Calculated properties

According to r2SCAN meta-GGA, Ga4 N1 P1 Sb2 (R3m) (1 GPa) has a lattice constant a of 3.935 Å, a lattice constant c of 39.00 Å, a density of 5.405 g/cm³, a mean distance to the nearest neighbour of 2.301 Å and a mean distance from the Ga site to its first shell of neighbours of 2.417 Å.